First-principles data

- Sr3MgPtO6 (R-3c), Li on Sr's site: r2SCAN with HSE06 band edges (remark: further charges may be stable) transition level ε(0/−) measured from the VBM 0.87 eV, transition level ε(0/−) measured down from the CBM 3.62 eV
- CsCl-type ScCd(1 0 0) slab, Sc termination above Cd and, on the other side, Cd termination above Sc: r2SCAN average surface energy 1.39 J/m², directionally averaged mean tensile surface stress f 1.4 N/m
- Bi$_2$Te$_2$S (R3m, #160): r2SCAN+rVV10 relaxation strain of the exfoliated layer -0.5 %, interlayer distance in the bulk crystal 10.03 angstrom, d$_{min}$ (interlayer, atom to atom) 3.71 angstrom
- monoclinic HfO$_2$ (P2$_1$/c, #14), pair made of substitutional W on the Hf site and substitutional Mg on the Hf site (W$_{Hf}$–Mg$_{Hf}$): r2SCAN lowest total energy found for defects 4.54 Å apart minus that of the nearest pair in the 0 charge state 0.51 eV